Simulation summary

Calculations on YScAl$_{2}$N$_{4}$ (Cmmm, #65) with SevenNet-l3i5 (machine-learned potential) yield a heat of formation of -1.2 eV atom⁻¹. Calculations on monoclinic Cs2NbSbW2O12 (C2/m, No. 12) with DFT (PBE) (remark: doubtful: it includes the strain energy of another functional's geometry) yield a heat of formation of -2.1 eV atom⁻¹. With DFT (PBE), we obtain for SnGeSeS (Amm2, #38) (remark: doubtful: it includes the strain energy of another functional's geometry) a heat of formation of -0.3 eV atom⁻¹. With DFT (r2SCAN), we obtain for BiSbSeTe$_{2}$ (P2/m, #10) (remark: doubtful: it includes the strain energy of another functional's geometry) a heat of formation of -0.3 eV atom⁻¹.